Calculated properties

F6Li2MoNa (space group #148), uniaxially strained by -3% along [0001]
functional: PBEsol
largest spin moment on one atom: 1.910 μB
energy relative to the unstrained cell: 2.302 meV/atom
uniaxial stress, positive in tension: -1.918 GPa